{"formula": "MnCu3Te4 (manganese copper telluride)", "sg": "#215", "xc": "DFT (LDA)", "mean atomic volume [Å³ per atom]": 22.7}
{"formula": "intermetallic CoNi5Zn6(010) slab", "sg": "#65", "case": "17.4 Å thick", "xc": "DFT-r2SCAN", "E_vac − EF [eV]": 4.73}
{"formula": "intermetallic UPtAl(10-10) slab", "sg": "#189", "case": "11.9 Å thick", "xc": "DFT-PBEsol", "total magnetic moment per atom [μB/atom]": 0.72}
{"formula": "Ti8C3N4", "sg": "#12", "case": "boron on the carbon site (site 2 of 2), 1/6 substitution", "xc": "DFT-HSE06", "substitution energy E_sub [eV]": 0.92}
{"formula": "pyrochlore Lu2Zr2O7", "sg": "Fd-3m", "xc": "MACE-MPA-0 (machine-learned potential)", "Voigt–Reuss–Hill shear modulus [GPa]": 87.05, "VRH Young's modulus [GPa]": 222.3, "C11 [GPa]": 314.9, "C12 [GPa]": 91.58, "C44 [GPa]": 73.64, "maximum zone-centre phonon frequency ω_max of the modelled cell [cm^-1]": 761.5}
{"formula": "tetragonal zircon BiVO4", "sg": "I41/amd", "case": "Sc substituting for Bi, 1 in 6", "xc": "DFT-PBEsol", "theoretical maximum gap around the Fermi energy [eV]": 2.410, "theoretical E_gap (HOMO-LUMO) [eV]": 2.410}
{"formula": "HgCu2GeS3Te", "sg": "#8", "xc": "r²SCAN+SOC", "remark": "doubtful: the gap is so narrow that the bands may be inverted", "hole effective mass (harmonic mean over directions) [m₀]": 0.214}
{"formula": "Sr3NbFe2O9 (strontium niobium iron oxide)", "sg": "#164", "case": "neutral strontium vacancy (site 2 of 2), 45-atom supercell", "xc": "DFT-r2SCAN", "density of states within about 0.4 eV of the Fermi energy [states/eV per atom]": 0.091, "DOS spin polarization near EF [%]": 43.39, "cell spin magnetic moment [μB]": 25, "highest spin moment of any atom [μB]": 3.651}
{"formula": "Hf2PtSi2 (hafnium platinum silicide)", "sg": "#127", "case": "(100)-oriented surface, 9.5 Å thick", "xc": "r²SCAN+SOC", "E_vac − EF [eV]": 3.64}
{"formula": "VY2AsO8", "sg": "#82", "xc": "DFT-PBEsol", "mean atomic volume [Å³ per atom]": 11.6}
{"formula": "Ca2SnO4", "sg": "Pbam", "xc": "DFT-HSE06", "theoretical maximum gap around the Fermi energy [eV]": 4.495, "theoretical E_gap (HOMO-LUMO) [eV]": 4.495, "observed": "band gap = 5.05 eV"}
{"formula": "HfPdCu", "sg": "P4/mmm", "xc": "DFT-PBEsol", "E_f [eV per atom]": -0.53}